Al,Y-codoped t-ZrO2 (P42/nmc) with 6.25% Al and 6.25% Y on the cation sublattice and 3.12% of O sites vacant for charge compensation, zero stress, one Zr28Al2Y2O62 special quasirandom structure (SQS)
functional: r2SCAN+rVV10
cell volume normalised by the number of cation sites: 33.31 Å3

reaction 3 RhCp(CO)2(g) + 8 SiH2I2(g) → Rh3Si4(s) + 3 CpH(g) + 4 SiI4(g) + 6 CO(g) + 13/2 H2(g)
functional: optB88-vdW//rev-vdW-DF2
remark: this method missed its lab check, putting depositions too far uphill
electronic energy of reaction: -1.25 eV
thermodynamic driving force as ΔG of reaction at 200 °C, each gas at 1 bar: -5.93 eV
thermodynamic driving force as ΔG of reaction at 300 °C, each gas at 1 bar: -6.82 eV
thermodynamic driving force as ΔG of reaction at 400 °C, each gas at 1 bar: -7.72 eV

the reaction SiI3N(C(CH3)(NCH(CH3)2))(CH(CH3)2)* → SiI2N(C(CH3)(NCH(CH3)2))(CH(CH3)2)* + I* on Ni-terminated δ-Ni2Si(100) (axes b < a < c)
functional: rev-vdW-DF2
remark: not checked against measurements; a lower, chelated state may have been missed
reaction energy relative to isolated adsorbed species, without coadsorbate interactions: -2.04 eV

polar o-HfO2 with 3.12% of the cations replaced by Sr and 1.56% of the O sites left vacant as compensation, (001) thin film under +1% epitaxial strain, equal biaxial, one Hf31SrO63 SQS supercell, single-domain, Cartesian 1 along the longest lattice vector of the polar cell, 3 along +P with fluorite as the zero of polarization
functional: DFT (LDA)
remark: not checked against measurements
elastic stiffness coefficient c11 (Voigt notation): 370 GPa
elastic stiffness coefficient c22 (Voigt notation): 384 GPa
elastic stiffness coefficient c33 (Voigt notation): 367 GPa
elastic stiffness coefficient c23 (Voigt notation): 123 GPa
elastic stiffness coefficient c13 (Voigt notation): 117 GPa
elastic stiffness coefficient c12 (Voigt notation): 138 GPa

o-Hf0.5Zr0.5O2 (Pca2₁, polar), +3% biaxially strained (001) film, disorder represented by a single Hf16Zr16O64 SQS, concerted polarization flip via Pbcm as the oxygens pass between cations from one side of their plane to the other
functional: DFT-r2SCAN
remark: not checked against measurements
switching barrier Eb: 183.4 meV per formula unit
spontaneous polarisation along c, taken as half the switched charge: 76.2 μC cm⁻²

surface reaction Ta(C2H5)(CH3)3Cl* + H* → Ta(CH3)3Cl* + C2H6* on the Al-terminated Al3Ta(110) surface
functional: harmonic transition-state theory on optB88-vdW//rev-vdW-DF2
remark: the same calculation in rev-vdW-DF2 missed its lab check on barriers; only an estimate, as no saddle converged
log10 of the reverse rate constant in s⁻¹ at 300 °C, per site at unit coverages: -6.8

substitutional I impurity at a lattice site 2.5 Å beneath the (110) surface of Cu
functional: RPBE on rescaled rev-vdW-DF2 geometries
remark: the same calculation in rev-vdW-DF2 missed its lab check on pure metals; metastable, as a structure with a displaced host atom lies lower
I_Cu defect formation energy with chemical potentials fixed by gas-phase HI minus ½ H2 for I and the elemental solid for Cu: 2.74 eV
solute segregation energy (zero at the corresponding site 3.7 Å deep, negative where this site is more stable): -0.07 eV

clean C54-TiSi2(001) relative to a-SiO2 with a surface coverage of 4.1 OH nm⁻², initial uptake of (ethylcyclopentadienyl)(pyrrolyl)ruthenium with no inhibitor, precursor partial pressure 10 Pa
functional: transition-state theory on optB88-vdW//r2SCAN+rVV10 (no better than guessing on published processes)
remark: r2SCAN+rVV10 missed its lab check on sticking probabilities; first steps on ideal surfaces, not a film's selectivity; one patch of a glass that a learned potential made; the limits are for a further step that takes 1 s or no time; the slab has a lower form; this approach missed its lab check on selectivity; uptake on SiO2 is rough; uptake on TiSi2(001) may be too high
lower limit of the base-10 logarithm of the rate of uptake on TiSi2(001) relative to that on SiO2 at 250 °C: 0.0
upper limit of lg(R_TiSi2(001)/R_SiO2) at T = 250 °C: 2.4

Ru adatom on a free-standing 1H-MoSe2 monolayer containing a single top-layer Se vacancy
functional: rev-vdW-DF2 on r2SCAN+rVV10 geometries
remark: not checked against measurements; from below, a trap on the path costs more to leave; assumes that the spin changes freely
Ea for penetration of the sheet from above, from the landing site: 2.61 eV
through-sheet diffusion barrier from below, starting at the landing site: 0.35 eV

dissociative attachment process e + WO2 → O⁻ + WO in the gas phase
functional: ωB97M-V//ωB97X-D3(BJ)
remark: not checked against measurements; spin-contaminated; a ground state's spin is unsure
Eth (thermochemical, 0 K): 5.09 eV

surface-fluorinated β-Ga2O3(010), 11.6 F nm⁻², ligand transfer F* + SnCl4 → Cl* + SnFCl3, which hands Cl to a top Ga atom (originally bonded to 3 F and 2 O), 1.37 nm² surface cell
functional: r2SCAN+rVV10
remark: the surface is metastable, as it has a lower form
q_Bader(F, reacting atom) at the TS: -0.72 e
q_Bader(Sn, reacting atom) at the TS: 2.21 e
q_Bader(Cl, reacting atom) at the TS: -0.57 e

2H-WSe2 (P63/mmc, No. 194), Pt interstitial defect (Pt_i)
functional: r2SCAN+rVV10
Bader charge of the Pt atom in charge state 0: -0.22 e

gaseous Si(vinyl)F⁺, doublet, cation of: fluoro(vinyl)silicon
functional: ωB97X-D3(BJ)
vibrational zero-point energy: 1.224 eV
min. harmonic vib. freq.: 101 cm-1
highest ν_harm: 3252 cm-1

bilayer of H-WSTe (Te-W-S from the bottom) on MoSe2 in AbA BcB stacking, site order bottom to top, uppercase = anion, coherently strained layers
functional: optB86b-vdW
remark: not checked against measurements; sensitive to the choice of valence shells
vertical distance between the nearest atomic planes of adjacent layers: 3.404 Å

amorphous SiO2 with an OH coverage of 4.1 nm⁻², etch step (*O)2SiF2 + HF(g) → (*O)SiF3 + *OH (HF breaking the Si-O back bond; once the site has reacted with 1 HF), initial bond lengths at one Si site: Si–F 1.57 and 1.57 Å, Si–O 1.61 and 1.61 Å, cell area 1.45 nm²
functional: transition-state theory on ωB97M-V//r2SCAN+rVV10
remark: r2SCAN+rVV10 missed its lab check on barriers; one patch of a glass that a learned potential made; one site of one small amorphous model; the surface is metastable, as it has a lower form
log10 of the reaction rate per free site (s⁻¹) from the gas at 1 Torr and 250 °C: -5.8
log10 of the reaction rate per free site (s⁻¹) from the gas at 1 Torr and 600 °C: -2.5
log10 k (k in s⁻¹) at 25 °C, starting from the adsorbed state: -11.9
log10 k (k in s⁻¹) at 250 °C, starting from the adsorbed state: -1.4
log10 k (k in s⁻¹) at 600 °C, starting from the adsorbed state: 4.1

atomic O adsorbed on Mo/N-terminated β-Mo2N(001)
functional: rev-vdW-DF2
d_min(O–Mo), adsorbate O to surface Mo: 1.99 Å

Sn–Te pair (neutral atoms, isolated), lowest electronic state found, head-on collision, vs. center-of-mass energy
functional: scalar-relativistic LDA
remark: not checked against measurements
classical turning point at 1000 eV: 0.734 Å
classical turning point at 3000 eV: 0.529 Å

cubic RuAl (Pm-3m, No. 221), [011]-oriented step edge on the aluminum-terminated (100) face, unreconstructed, one layer high, from the vicinal (5 -1 1) surface with terraces 10.5 Å wide, third lowest-energy edge termination in PBEsol at midway chemical potentials, whose least coordinated atom is Al with 7 neighbours, with 1 fewer Al atom per period than the crystal and its terraces would have
functional: r2SCAN+rVV10 on rescaled PBEsol geometries
remark: this method missed its lab check; run without spin, though a magnetic state lies lower
step energy per repeat unit at the midpoint of the pure-element chemical potential limits: 2380 meV
ledge energy per unit length at the centre of the chemical potential window set by the pure elements: 564.5 meV/Å
step energy per repeat unit under Ru-rich conditions (Δμ_Ru = 0 relative to elemental Ru): 1679 meV
step energy per repeat unit under Al-rich conditions (Δμ_Al = 0 relative to elemental Al): 3080 meV

dissociation of adsorbed AlClI2 into adsorbed AlClI and I on the Al/Ir-terminated IrAl(110) surface
functional: rev-vdW-DF2
remark: this method missed its lab check
activation barrier relative to the adsorbed reactant: 0.03 eV
ETS relative to the gas-phase reactant: -3.18 eV

an interstitial O2 molecule in amorphous InGaZnO4 (cooled at 3 K/ps), at a site beside a void where it rests at charge 0 as a triplet O2 molecule, with O bonded to no metal, and O bonded to no metal
functional: HISS
remark: a learned potential made the glass; not checked against measurements, and a related check on crystals missed; one site in one model
(0/2−) CTL below the CBM: 1.00 eV
(0/−) CTL below the CBM: 0.79 eV
(−/2−) CTL below the CBM: 1.20 eV

reaction Mo(N(CH3)2)4(g) + 2 N2H4(g) → Mo(s) + 8 HCN(g) + 12 H2(g)
functional: optB88-vdW//rev-vdW-DF2
remark: this method missed its lab check, putting depositions too far uphill
electronic energy of reaction: 12.18 eV
thermodynamic driving force as ΔG of reaction at 200 °C, each gas at 1 bar: -1.99 eV
thermodynamic driving force as ΔG of reaction at 300 °C, each gas at 1 bar: -4.30 eV
thermodynamic driving force as ΔG of reaction at 400 °C, each gas at 1 bar: -6.65 eV

V_O near the nitrided SiO2/polar-face 4H-SiC interface, depth 3.9 Å in a-SiO2 from interface 1, Si-face 4H-SiC(0001)/nitrided SiO2, site bound to 2 Si
functional: DFT-HSE06
remark: one site in one model
net spin moment of the cell at charge 0: 0.00 Bohr magnetons
shortest Si-Si distance across the vacancy in charge state 0: 2.58 Å

gas-phase ion-pair formation e⁻ + IrMe(CO)4 → Ir(CO)4⁺ + CH3⁻ + e⁻
functional: B2GP-PLYP-D3(BJ)//ωB97X-D3(BJ)
remark: not checked against measurements
Eth (thermochemical, 0 K): 9.25 eV

amorphous In-Ga-Zn oxide (In:Ga:Zn = 3:1:2), In atom (bonded to 5 O at 2.09 to 2.34 Å), defect-free, quenched sample 5
functional: LAK on r2SCAN geometries
remark: such values missed their lab check, which had only other elements; a learned potential made the glass; the sign means little, as η is near 1
¹¹⁵In NMR quadrupolar coupling parameter C_Q: 170 MHz